- free-standing Hf₀.₅Zr₀.₅O₂ slab (parent phase: polar orthorhombic Pca21, orientation: (111), cation layers: 10), polar axis: c, ordering: alternate Hf and Zr planes, adsorbates: none: r²SCAN+rVV10 (remark: not checked against measurements) energy of the crystal that it was cut from relative to the bulk monoclinic (P21/c) phase 38.7 meV per cation, vacuum level at the polarization's positive face minus that at its negative face -3.96 eV